{"formula": "Ge(OH)₃-NHGe(OH)₃ + HF/H₃O⁺ reaction (aq, Ge–N cleavage, cluster model of oxidized Ge nitride surface)", "case": "3 additional explicit water molecules, 1 M preassociated etchant, associative pathway", "xc": "ωB97M-V/C-PCM//B3LYP-D4", "remark": "this method missed its lab check", "Gibbs energy barrier at 25 °C (largest rise from the reactants or any minimum reached first) [kJ/mol]": 26.4, "log10 of the Eyring rate per bond in s⁻¹ (25 °C, 1 mol/L of preassociated etchant)": 8.2}